Calculated properties

At the hybrid DFT (HSE06) level, a Ge(Ga) center (site 1 of 6) in Ga₆AlP₃As₄ (space group Imm2) (substitution level 1/12) shows a calculated widest gap near the Fermi level of 1.175 eV and a calculated gap between filled and empty levels of 0.000 eV.